iridium monosilicide (#62), V_Si–N complex, N next to 4 Ir, host Ir displaced off the lattice sites by r²SCAN (remark: not checked against measurements) -> binding energy Eb between the vacancy and the N interstitial (zero-point vibrations omitted, positive if binding is favourable) 1.01 eV, ZPE-corrected binding energy of interstitial nitrogen to the vacancy (positive for attraction) 1.02 eV